Simulation summary

| Formula | Symmetry | Case | Method | Remark | ΔE_sub [eV] |
|---|---|---|---|---|---|
| MgCd3Se2Te2 | P3m1 | Cl substituting for Se (site 1 of 4), 1 in 12 | MACE-MPA-0+D3(BJ) (machine-learned potential) | - | 0.0 |
| SrIr2P2 | P32 | Pt substituting for Ir (site 2 of 2), 1 in 18 | DFT (r2SCAN) | - | 0.4 |
| Cr3Ni | Pm-3n | Au substituting for Ni, 1 in 8 | hybrid DFT (HSE06) | doubtful: the cells may differ in a second way, such as a distortion that only some of them made, so their differences needn't come from the stated change | 0.6 |
| RbGaSbH | #156 | bismuth on the antimony site (Bi_Sb), 1 of 9 replaced | r2SCAN+D3(BJ) | doubtful: it includes the strain energy of another functional's geometry | 0.4 |
| SnGeSi10 | P3m1 | As substituting for Si (site 9 of 10), 1 in 40 | DFT (LDA) | doubtful: it includes the strain energy of another functional's geometry | 0.4 |
| Pd3AgSe6 | #146 | tellurium on the selenium site (Te_Se) (site 1 of 2), 1 of 24 replaced | r2SCAN+D3(BJ)-ATM | - | 0.1 |
| Cd3Zn5S5Se3 | Cm | As substituting for Se (next to 2 Cd and 2 Zn), 1 in 6 | DFT (LDA) | doubtful: it includes the strain energy of another functional's geometry | 1.9 |
| L12 Pt3In | Pm-3m | Sn substituting for Pt, 1 in 24 | PET-OMat-S (machine-learned potential) | - | -0.4 |
| V3Mo5N8 | P-3m1 | O substituting for N (next to 3 Mo and 3 V), 1 in 16 | DFT (r2SCAN) | - | -1.7 |
| PuH3 | P63/mmc | La substituting for Pu, 1 in 6 | GAM | - | -1.0 |
| Ti2TaGe | #123 | lead on the germanium site (Pb_Ge), 1 of 8 replaced | DFT (PBEsol) | - | 1.7 |
| chalcopyrite AgInS2 | #122 | silicon on the silver site (Si_Ag), 1 of 10 replaced | hybrid DFT (HSE06) | doubtful: it includes the strain energy of another functional's geometry | 3.0 |
| Mg2FeCo3 | #166 | zinc on the cobalt site (Zn_Co), 1 of 12 replaced | hybrid DFT (HSE06) | doubtful: the cell isn't fully relaxed | 0.3 |
| TlGaF6 | #148 | silicon on the gallium site (Si_Ga), 1 of 4 replaced | r2SCAN+D3(BJ) | - | -2.4 |
| Zn3Ga2Ge3N8 | #35 | bismuth on the germanium site (Bi_Ge) (site 2 of 2), 1 of 6 replaced | DFT (LDA) | doubtful: it includes the strain energy of another functional's geometry | 3.8 |
| zinc-blende ZnS | #216 | tin on the zinc site (Sn_Zn), 1 of 16 replaced | DFT (r2SCAN) | - | 2.6 |